First-principles data

We ran r2SCAN+rVV10 on the band of the N-C stretch of CH3 bonded to N (mixed with the skeletal bend at Hf bonded to three N and O; N-C stretch of CH2 bonded to C and N; the higher in wavenumber of 2 such; 2 modes per cell) at the reacting site before the step O-H* + O-Hf(NEtMe)3* → (O)2Hf(NEtMe)2* + HNEtMe (earlier: Hf(NEtMe)4 binds at O-H and loses NEtMe as HNEtMe) on amorphous SiO₂ surface carrying 4.1 × 10¹⁴ OH/cm² (in-plane cell area of 1.5 nm²) (remark: not checked against measurements; one small patch, and a learned potential made the glass) and found that its infrared intensity (per cell, field normal to the surface) is 0.8 km/mol.

When the band of the symmetric Ge-H stretch of GeH3 bonded to Ge (one mode per cell) at the reacting site after the step Ge2H6(g) → GeH3* + GeH3* (at neighbouring atoms of two dimers in one row (bare Si and bare Ge)) on Si (001) (2×1 phase, H-capped elsewhere) (in-plane cell area of 2.4 nm²) is calculated with r2SCAN+rVV10 (remark: not checked against measurements; this method's intensities are noisy on Si and Ge, and weak ones by twofold or more; the product may have lower forms), the infrared intensity (per cell, field normal to the surface) is 25 km/mol.